First-principles data

| Compound | System | Theory | Remark | Stable charge state with the Fermi level at the VBM of orthorhombic Hf0.5Zr0.5O2 [e] | Lowest-energy charge state with the Fermi level at the conduction-band minimum of orthorhombic Hf0.5Zr0.5O2 [e] |
|---|---|---|---|---|---|
| Si on Hf's site near the interface of orthorhombic Hf0.5Zr0.5O2(100) on amorphous SiO2 | 0.1 Å into the amorphous SiO2 from interface 1, at a site bonded to 6 O | TASK | one site in one model; shallow levels aren't counted; includes a wider rearrangement of the stack | 0.00 | -2 |